First-principles data

formula; case; functional; remark; ΔBE(O 1s) relative to the O mean in the defect-free film [eV]
amorphous InGaZnO4 generated with a cooling rate of 270 K/ps; O atom (neighbours Ga at 1.84 Å (which has 4 O), Zn at 1.94 Å (4 O), Zn at 1.97 Å (4 O), In at 2.52 Å (6 O)), no defects, quench #5; LAK ΔSCF on r²SCAN geometries; "not checked against measurements; a learned potential made the glass"; 0.47